First-principles data

Crystal & System & Theory & Remark & Result \\
\hline
NH$_{3}$* dissociation to NH$_{2}$* + H* on F/Mo(110) with 10.7 F atoms/nm² & simulation cell of 1.12 nm² in the surface plane & RPBE//rev-vdW-DF2 & not checked against measurements; the layer has a lower arrangement that the search missed & reaction energy E$_{rxn}$, non-interacting separate adsorbates -0.33 eV \\
clean W(110) & reaction [C2H6N]* + HfCpCl3 → Cl* + [C2H6N]Hf(C5H5)Cl2 (HfCpCl3 = trichloro(cyclopentadienyl)hafnium) at a full inhibitor layer of bis(dimethylamino)dimethylsilane (bound by SiMe2(NMe2)2 → SiC4H12N* + C2H6N*; 1.3 per nm²), lateral cell area: 1.48 nm² & optB88-vdW//r2SCAN+rVV10 & not checked against measurements & ΔE$_{r}$ for forming the adsorbed products from the non-interacting reactants -0.91 eV \\